With HSE06, we obtain for ZnLuAsO [R-3m] a calculated least direct gap of 1.23 eV and a calculated band gap with spin-orbit coupling of 1.04 eV.

Calculations on Cs4Ni2Te5S [Pm] with r2SCAN+rVV10 yield a bulk modulus of 21 GPa.

Calculations on Lu7CmMo12O48 [P1] with r2SCAN yield a formation energy of -2.69 eV/atom.

Calculations on Ga₃F₈ [I4/mmm] with DD-r2SCANH with spin-orbit coupling yield a calculated band gap of 8.88 eV.

With r2SCAN, we obtain for Co6OsAl [P-6m2] a volume of 11.3 Å³/atom.

Calculations on Ti₁₅CsO₆N₁₂ [P-31m] (face: (2 -1 4)) with r2SCAN yield a share of the equilibrium shape on {2−14} of 30 %.

With r2SCAN+rVV10, we obtain for AgCs₂H₂I₂F₃ [C2] a net magnetic moment of 0.00 μB/atom.

With HSE06, we obtain for β-tin(II) tetraborate a calculated band gap of 4.79 eV.

With r2SCAN, we obtain for the (100) surface plane of PtRuFeGe [Pmn2₁] a surface energy of 1.20 J/m2.

With r2SCAN+rVV10, we obtain for VAg₃Te₄ [P-43m] a bulk modulus of 22 GPa.

With a fit to the RPA's screening (on r2SCAN's bands), we obtain for Si₃CO₄ [C2/c] an inverse range of the screening of 1.33 Å⁻¹.

Calculations on ordered W₀.₅Mo₀.₅N₂H₂ [P-6m2] with HSE06 yield a calculated least direct gap of 2.09 eV and a calculated band gap with spin-orbit coupling of 1.83 eV.

With r2SCAN, we obtain for AlNi₂Mg₃ [Fd-3m] a shear modulus of 58 GPa and a Young's modulus of 141 GPa.

With r2SCAN, we obtain for Pt₃W [C2/m] a density of 20.97 g/cm³, a cohesive energy of 6.55 eV/atom and a states at Fermi level of 0.548 per eV per atom.

With HSE06, we obtain for HfRbAsSe [Pmmn] a calculated band gap of 0.00 eV.

Calculations on V₂LuO₆ [P-1] with r2SCAN+U yield a largest atomic moment of 0.70 μB and a magnetisation of 0.00 T.